DFT results

BEEF-vdW on rev-vdW-DF2 geometries run on bare Nb(110), ordered monolayer of the phosphonic acid C6H7O3P (R-PO(OH)2 → RPO3H* + ½ H2, R = phenyl) (remark: not checked against measurements; a small difference, which magnifies errors; at one density or more, a ring has leant over, and binds through its carbons; at one density or more, a proton has passed between the heads, so the equation gives their average form) finished: reaction energy ΔEr per molecule inserted into the monolayer (from 3.72 to 4.34 molecules/nm², negative if downhill) = -2.9 eV
rev-vdW-DF2 run on bare Ir(111), ordered monolayer of the phosphonic acid C12H11O3P (R-PO(OH)2 → RPO3H* + ½ H2, R = biphenyl-4-yl) (remark: not checked against measurements; a thicker slab probably binds a little more strongly; a small difference, which magnifies errors) finished: reaction energy ΔEr per molecule inserted into the monolayer (from 3.93 to 4.49 molecules/nm², negative if downhill) = -0.2 eV, reaction energy ΔEr per molecule inserted into the monolayer (from 4.49 to 5.24 molecules/nm², negative if downhill) = -1.2 eV
BEEF-vdW on rev-vdW-DF2 geometries run on pristine (10-10) surface of wurtzite ZnO, ordered monolayer of the alcohol C4H10O (R-OH → RO* + H*, R = butyl, H* on a surface anion) (remark: not checked against measurements; a small difference, which magnifies errors; at one density or more, protons moved, so the layer isn't quite the equation's product) finished: reaction energy ΔEr per molecule inserted into the monolayer (from 2.98 to 3.98 molecules/nm², negative if downhill) = -1.5 eV, reaction energy ΔEr per molecule inserted into the monolayer (from 3.98 to 4.47 molecules/nm², negative if downhill) = -1.1 eV
BEEF-vdW on rev-vdW-DF2 geometries run on bare NiAl(110), ordered monolayer of the amine C10H6F17N (R-NH2 → RNH2*, R = 1H,1H,2H,2H-perfluorodecyl) (remark: not checked against measurements; a small difference, which magnifies errors) finished: reaction energy ΔEr per molecule inserted into the monolayer (from 2.47 to 2.89 molecules/nm², negative if downhill) = -1.0 eV, reaction energy ΔEr per molecule inserted into the monolayer (from 2.89 to 3.46 molecules/nm², negative if downhill) = -1.4 eV
r²SCAN+rVV10 on rev-vdW-DF2 geometries run on pristine AlN(10-10), ordered monolayer of the phosphonic acid C18H39O3P (R-PO(OH)2 → RPO3H* + H*, R = octadecyl, H* on a surface anion) (remark: not checked against measurements; a small difference, which magnifies errors; at one density or more, protons moved, so the layer isn't quite the equation's product; at one density or more, the molecules pull a cation off the surface, and may etch it) finished: reaction energy ΔEr per molecule inserted into the monolayer (from 3.24 to 4.32 molecules/nm², negative if downhill) = -5.3 eV
r²SCAN+rVV10 on rev-vdW-DF2 geometries run on bare TiN(100), ordered monolayer of the sulfonic acid C10H5F17O3S (R-SO3H → RSO3* + ½ H2, R = 1H,1H,2H,2H-perfluorodecyl) (remark: not checked against measurements; a small difference, which magnifies errors) finished: reaction energy ΔEr per molecule inserted into the monolayer (from 2.80 to 3.20 molecules/nm², negative if downhill) = -3.7 eV, reaction energy ΔEr per molecule inserted into the monolayer (from 3.20 to 3.74 molecules/nm², negative if downhill) = -4.1 eV